We ran DFT (r2SCAN) on Ag5Mg (C2/m, #12) and found that its enthalpy of formation is -0.08 eV atom⁻¹.
We ran DFT-PBEsol on copper metavanadate (CuV2O6) (Amm2, #38) and found that its enthalpy of formation is -1.81 eV atom⁻¹.
When Pb4MgSSe4 (I4/m, #87) is calculated with DFT (LDA) (remark: doubtful: it includes the strain energy of another functional's geometry), the enthalpy of formation is -0.66 eV atom⁻¹.
When Nb3Cr2Mo4 (P-3m1) is calculated with optB86b-vdW (remark: doubtful: it includes the strain energy of another functional's geometry), the enthalpy of formation is 0.02 eV atom⁻¹.
We ran rSCAN on Ba2NaO6Br (Fm-3m, #225) and found that its enthalpy of formation is -1.62 eV atom⁻¹.
When NiCoAl3 (P3m1, #156) is calculated with DFT-PBEsol, the enthalpy of formation is -0.54 eV atom⁻¹.
We ran DFT-PBEsol on CsRb3Cd4O2S4 (P1) and found that its enthalpy of formation is -1.02 eV atom⁻¹.
When NbMoRuCu (F-43m) is calculated with PET-OMat-S (machine-learned potential), the enthalpy of formation is 0.20 eV atom⁻¹.
We ran DFT (r2SCAN) on CuTlS2 (P-4m2) and found that its enthalpy of formation is -0.32 eV atom⁻¹. Measurements on CuTlS2 (phase not stated) find a formation enthalpy of -93.6 kJ/mol (298 K, EMF).
We ran DFT-PBEsol on InHf3 (P63/mmc, #194) and found that its enthalpy of formation is -0.18 eV atom⁻¹.
We ran MACE-MPA-0 (machine-learned potential) on ordered Ta0.875Nb0.125 (Pmmm, #47) and found that its enthalpy of formation is 0.00 eV atom⁻¹.
When Cu5AuP (P4/mmm, #123) is calculated with DFT-PBEsol, the enthalpy of formation is -0.04 eV atom⁻¹.
When AlZn2AgLa4 (C2/m, #12) (ordered C2/m structure) is calculated with DFT (r2SCAN) (remark: doubtful: it includes the strain energy of another functional's geometry), the enthalpy of formation is -0.32 eV atom⁻¹.
We ran hybrid DFT (HSE06) on PdPtFe6 (Cm, #8) (remark: doubtful: it includes the strain energy of another functional's geometry) and found that its enthalpy of formation is -0.18 eV atom⁻¹.
We ran TM on IrKS2 (P-3m1, #164) and found that its enthalpy of formation is -0.76 eV atom⁻¹.
When cesium hexafluorovanadate(V) (CsVF6) (F-43m, #216) is calculated with WC (remark: doubtful: it includes the strain energy of another functional's geometry), the enthalpy of formation is -2.83 eV atom⁻¹.
We ran DFT-PBEsol on In2Ga2Al3Sb7 (R3m) and found that its enthalpy of formation is -0.09 eV atom⁻¹.
When WMn3O6 (R-3, #148) is calculated with r²SCAN+rVV10 (remark: not the ground state), the enthalpy of formation is -2.17 eV atom⁻¹.
We ran DFT (r2SCAN) on PtAuPb2 (R-3m) and found that its enthalpy of formation is -0.10 eV atom⁻¹.
We ran DFT (r2SCAN) on BiMgCsBr6 (P-31c, #163) and found that its enthalpy of formation is -1.54 eV atom⁻¹.
We ran DFT (r2SCAN) on Ni3RuY4 (I4/mmm, #139) and found that its enthalpy of formation is -0.34 eV atom⁻¹.
We ran SevenNet-0 (machine-learned potential) on Ta8Pt (I4/mmm) and found that its enthalpy of formation is -0.21 eV atom⁻¹.
We ran DFT (r2SCAN) on La5Cu4Al (P4/mmm) and found that its enthalpy of formation is -0.17 eV atom⁻¹.
When Ir2NiSn (P4/mmm) is calculated with AM05, the enthalpy of formation is -0.04 eV atom⁻¹.